VP2 (C2/m): theory against experiment

### Density
| source | value | notes |
|---|---|---|
| DFT-PBEsol | 4.679 g/cm³ | calculated |
| r2SCAN+rVV10 | 4.62 g/cm³ | calculated |
| DFT-r2SCAN | 4.59 g/cm³ | calculated |
| measured | 4.557 g/cm³ | X-ray |